{"formula": "H-terminated Si(001)-(2×1) apart from the reaction site, with one Sb atom in the nearest equivalent top-layer site not bonded to the reaction site", "case": "reaction SiH2Cl2(g) → SiH2Cl* + Cl* (dissociative adsorption) at the two atoms of one dimer (bare Si and bare Si), H-free Sb, 2.36 nm² cell", "xc": "r2SCAN+rVV10", "ΔE_ZPE of the intrinsic activation barrier (adsorbed state → TS) [eV]": -0.01, "ZPE contribution to the saddle-point energy relative to the separated reactants [eV]": 0.00, "zero-point energy correction to the adsorption energy before reaction [eV]": 0.01, "zero-point energy correction to the reaction energy from the separated reactants to the product [eV]": 0.02}
{"formula": "amorphous In-Ga-Zn oxide (In:Ga:Zn = 3:1:1)", "case": "In atom (bonded to 6 O; 2.83 Å from the defect) at interstitial H (charge +1; as a hydroxyl; nearest metals In at 2.4 Å, In at 2.8 Å, Zn at 2.8 Å, In at 2.8 Å and In at 2.9 Å)", "xc": "HSE06 on r2SCAN geometries", "remark": "such values missed their lab check, which had only other elements; a learned potential made the glass", "¹¹⁵In quadrupolar coupling constant C_Q [MHz]": 179}
{"formula": "amorphous Al2O3 with 7.2 OH groups/nm²", "case": "O atom (bonded to H and C; donating an H bond to O) of intact adsorbed acetic acid, θ = 0.90 nm⁻²", "xc": "HSE06 ΔSCF on r2SCAN+rVV10 geometries", "remark": "not checked against measurements; one small patch, and a learned potential made the glass; the surface is metastable, as it has a lower form", "O 1s core-electron binding energy shift (ΔCEBE) relative to the O with bonded neighbours H and C in AcOH vapour [eV]": -0.99}
{"formula": "clean Rh(111)", "case": "surface Rh atom (bonded to 9 Rh, and to Ge and Cl of the adsorbate; 0.1 Å above the adsorbate-free surface's top heavy atom; one of 2 alike) beside reacted GeCl4 (split into Ge (on Rh) and 4 × Cl (on Rh)), θ = 1.01 nm⁻²", "xc": "r2SCAN+rVV10", "remark": "other products may be lower", "smallest bond length d(Rh–Rh) [Å]": 2.68, "maximum Rh–Rh bond length [Å]": 2.77, "Rh–Ge bond length to the adsorbate [Å]": 2.46, "Rh–Cl bond length to the adsorbate [Å]": 2.49}
{"formula": "low-density amorphous structure of InGaZnO4 at 4.75 grams per cubic centimetre", "case": "Ga atom (bonded to 4 O; 3.58 Å from the defect) at an O vacancy (charge +2; the missing O was bonded to 2 In and 1 Zn; nearest metals In at 2.5 Å, Zn at 2.6 Å, In at 2.7 Å, Ga at 3.3 Å and Ga at 3.6 Å)", "xc": "HSE06 on r2SCAN geometries", "remark": "such values missed their lab check; a learned potential made the glass; the structure isn't a minimum in HSE06; includes a lasting rearrangement of the glass", "⁷¹Ga NMR quadrupolar coupling parameter C_Q [MHz]": -23.3}
{"formula": "Ru monomer at a triangular-microfacet B step of Ru(0001) with every third edge atom replaced by Sn", "xc": "transition-state theory on PBEsol", "remark": "the same calculation in r2SCAN+rVV10 missed its lab check on barriers; functionals disagree on its spin; the added element's arrangement is assumed; the prefactor is assumed, and may be tenfold off", "step-down rate per path via exchange with a step-edge atom at 25 °C [s⁻¹]": 6.6e+07, "step-down rate per path via exchange with a step-edge atom at 100 °C [s⁻¹]": 5.9e+08, "step-down rate per path via exchange with a step-edge atom at 250 °C [s⁻¹]": 7.2e+09, "step-down rate per path via exchange with a step-edge atom at 400 °C [s⁻¹]": 2.9e+10}
{"formula": "wurtzite GaN", "sg": "P63mc", "case": "Ge on Ga's site next to interstitial H, charge 0, Cs symmetry", "xc": "RPBE at r2SCAN's lattice", "H–Ge bond length at the defect [Å]": 1.672}
{"formula": "CH3 adsorbed on Ir(111)", "case": "surface cell area 1.03 nm²", "xc": "rev-vdW-DF2", "remark": "the surface itself rearranges; a forced packing, past saturation", "mean adsorption energy per adsorbate at 12.6 per nm² (negative values mean binding) [eV]": -1.28}
{"formula": "amorphous HfO2 with 6.7 OH/nm²", "case": "reaction O-H* + HfCpCl3 → O-Hf(C5H5)Cl2* + HCl (HfCpCl3 = trichloro(cyclopentadienyl)hafnium) at a full inhibitor layer of bis(dimethylamino)dimethylsilane (bound by SiMe2(NMe2)2 + H* → SiC4H12N* + C2H7N; 1.7 per nm²), less one molecule per cell,, 1.19 nm² supercell", "xc": "rev-vdW-DF2//r2SCAN+rVV10", "remark": "not checked against measurements; one patch of a glass that a learned potential made", "ΔE, separated reactants → adsorbed products [eV]": -0.63}
{"formula": "amorphous SiO2 with 4.1 OH per nm²", "case": "loss peak (mostly the O-H stretch of hydrogen-bonded OH bonded to Si; the higher in wavenumber of 2 such) in the infrared difference spectrum (after less before, reacting groups only, field normal to the surface, 20 cm-1 line width) of the step O-H* + SiMe3Cl → O-SiMe3* + HCl, 1.5 nm² cell", "xc": "r2SCAN+rVV10", "remark": "not checked against measurements; one small patch, and a learned potential made the glass; the product may have lower forms", "IR intensity loss per cell (equivalent single line of the same peak height) [km/mol]": 4.9}
{"formula": "RuAl (ruthenium monoaluminide)", "sg": "#221", "case": "(110)[1-10] shear loading, all other σ_ij = 0", "xc": "r²SCAN", "lowest phonon frequency on a small supercell's q-grid at shear strain γ = 23.5% (zone-center acoustic modes omitted, negative for an unstable mode) [THz]": 1.62}
{"formula": "an isolated pair of neutral Li and Ga atoms", "case": "lowest electronic state found, relative to the separate atoms", "xc": "scalar-relativistic CCSD(T)", "remark": "not checked against measurements", "interaction energy at a separation of 0.3 Å [eV]": 769.9, "interaction energy at a separation of 0.35 Å [eV]": 530.5, "interaction energy at a separation of 0.4 Å [eV]": 382.6, "interaction energy at a separation of 0.45 Å [eV]": 285.2, "interaction energy at a separation of 0.5 Å [eV]": 216.6, "interaction energy at a separation of 0.6 Å [eV]": 127.3}